compound & symmetry & functional & remark & energy relative to the P6/mmm structure [meV/atom] \\
\hline
S3W & P-42_1m & PBEsol & doubtful: it includes the strain energy of another functional's geometry & -59.09 \\